bare ruthenium(0001), isopropoxodimethylaluminium adsorbed on a full inhibitor layer of acetylacetone (enol) (bound by Hacac → C5H7O2* + ½ H2; 2.5 per nm²), less one molecule per cell,, supercell area of 1.57 nm² by transition-state theory on rev-vdW-DF2//r²SCAN+rVV10 (remark: not checked against measurements; with estimated vibrations) => Arrhenius desorption activation energy of the intact molecule at 250 °C 1.39 eV, log10 of the molecular desorption rate constant in s⁻¹ at 150 °C 3.0, log10 of the molecular desorption rate constant in s⁻¹ at 250 °C 6.2, log10 of the molecular desorption rate constant in s⁻¹ at 350 °C 8.4